DFT results

Within r2SCAN, a Zn atom (bonded to 4 O; 2.36 Å from the defect) at interstitial H (charge +1; as a hydroxyl; nearest metals Zn at 2.4 Å, Zn at 2.5 Å, In at 2.6 Å, Ga at 2.9 Å and In at 3.0 Å) in a-InGaZnO4 cooled at a rate of 3 × 10¹² K/s (remark: not checked against measurements; a learned potential made the glass; includes a lasting rearrangement of the glass; without the cell's charged background, about 0.2 eV higher per unit of positive charge; with the core hole its sign may differ) is found to have a Zn 1s XPS binding energy shift (initial-state approximation) referenced to the mean of all Zn sites in the defect-free film of 0.13 eV and an initial-state Zn 1s core-level binding energy shift relative to the same atom in the defect-free structure of 0.07 eV.